Na<sub>3</sub>ClBr<sub>2</sub> (space group P-3m1, No. 164)
functional: MS2
remark: doubtful: it includes the strain energy of another functional's geometry
formation energy: -1.80 eV/atom

Al<sub>8</sub>NP<sub>7</sub> (space group P-4m2, No. 115), under 6 GPa pressure
functional: TPSSh
calculated band gap: 1.39 eV

RbAuSe (space group Cmcm), on the lattice of CsAuSe
functional: MS2
calculated smallest direct gap: 2.255 eV

K2NbO3F (space group I4mm)
functional: hybrid DFT (HSE06)
calculated band gap: 3.08 eV

AgCd<sub>2</sub>GaSe<sub>4</sub> (space group I-42m, No. 121)
functional: PET-OMAD-S (machine-learned potential)
volume: 26.2 Å³/atom

SbTe5 (space group P2/m), +2% biaxial strain in the (001) plane
functional: PET-OMAD-S (machine-learned potential)
remark: without LO-TO splitting
highest zone-center phonon frequency: 135 cm-1

Al<sub>6</sub>WO<sub>12</sub> (space group R-3, No. 148)
functional: DFT-PBEsol
static dielectric constant: 21.0

La<sub>2</sub>Co<sub>2</sub>AlSi (space group P4mm, No. 99)
functional: DFT (r2SCAN)
density of states within about 0.2 eV of the Fermi level: 0.547 states/eV per atom